{"formula": "VGaRu2", "sg": "P4/mmm", "xc": "DFT-PBEsol", "ΔHf [eV/atom]": -0.39}
{"formula": "CuGe2Bi3", "sg": "Imm2", "xc": "DFT (r2SCAN)", "ΔHf [eV/atom]": 0.24}
{"formula": "GaAlIn2As4", "sg": "P2/m", "xc": "DFT-PBEsol", "ΔHf [eV/atom]": -0.04}
{"formula": "Zr2CB", "sg": "Pmma", "xc": "rSCAN", "ΔHf [eV/atom]": -0.68}
{"formula": "CuAgIn2S4", "sg": "I-4", "xc": "DFT (r2SCAN)", "ΔHf [eV/atom]": -0.62}
{"formula": "Fr2Na2TeSe", "sg": "Imma", "xc": "PET-MAD-S 1.6 (machine-learned potential)", "ΔHf [eV/atom]": -1.19}
{"formula": "Sn4Se7S", "sg": "R3m", "xc": "rVV10", "ΔHf [eV/atom]": -0.31}
{"formula": "Al6PSb5", "sg": "P3m1", "xc": "DFT (r2SCAN)", "ΔHf [eV/atom]": -0.29}
{"formula": "Mg2Si2PSb2As", "sg": "C2", "xc": "SevenNet-l3i5 (machine-learned potential)", "ΔHf [eV/atom]": -0.16}
{"formula": "Fe6Co2NiSi3", "sg": "Imm2", "xc": "SevenNet-0 (machine-learned potential)", "ΔHf [eV/atom]": -0.38}
{"formula": "InScGe2O7", "sg": "C2", "xc": "hybrid DFT (HSE06)", "ΔHf [eV/atom]": -2.18}
{"formula": "CaNiAu", "sg": "Imma", "xc": "DFT (r2SCAN)", "ΔHf [eV/atom]": -0.44}
{"formula": "InSnSb", "sg": "P3m1", "xc": "SevenNet-l3i5 (machine-learned potential)", "ΔHf [eV/atom]": -0.01}
{"formula": "GeAlSbSe", "sg": "P3m1", "xc": "SevenNet-l3i5+D3(BJ) (machine-learned potential)", "ΔHf [eV/atom]": -0.27}
{"formula": "YSc3In2N6", "sg": "P2/m", "xc": "vdW-DF3-opt2", "ΔHf [eV/atom]": -1.32}
{"formula": "Hg2I4BrCl", "sg": "P1", "xc": "DFT (r2SCAN)", "remark": "doubtful: it includes the strain energy of another functional's geometry", "ΔHf [eV/atom]": -0.50}